AgZn2BO4 [I-42m], elements: metals
functional: HSE06
formation energy E_f of the most favorable swap defect between two different elements: 1.05 eV